Q: What does r2SCAN give for FeNi₂B in Pnma?
A: The shear modulus μ is 80 GPa and the elastic modulus is 214 GPa.

Task: estimate the r2SCAN result for ScAsS in P2₁/m.
Answer: shear modulus μ 61 GPa and elastic modulus 151 GPa